{"formula": "CH3CH adsorbed on Ru(10-11)", "xc": "r2SCAN+rVV10//rev-vdW-DF2", "remark": "the same calculation in rev-vdW-DF2 missed its lab check; some starts fell apart, so it may be short-lived", "formation energy (against CH4(g) and H2(g)) [eV]": 0.72}